Computed values

At the LAK level, PbAt2 (space group R-3m) shows a calculated band gap of 1.81 eV.

At the hybrid DFT (HSE06) level, Cd substituting for Ga in Sc3Rh4Ga (space group R-3m) (1 in 4) shows a substitution energy of 1.20 eV.